Computed values

Within DFT (r2SCAN), CaAg3Fe4O12 (space group Im-3) is found to have a ρ of 6.33 g/cm³, a cohesion energy of 4.42 eV atom⁻¹ and a DOS(E_F) of 0.229 per eV per atom. Within DFT (r2SCAN), BaMgAs (space group I4/mmm) is found to have a ρ of 4.63 g/cm³, an energy above the convex hull of competing phases of 109 meV/atom and a DOS(E_F) of 0.12 per eV per atom.